LDA run on monoclinic HfH2SeS (space group C2/m) (remark: doubtful: it includes the strain energy of another functional's geometry) finished: mixing enthalpy with respect to C2/m HfH2Se2 and C2/m HfH2S2 = -0.413 meV/atom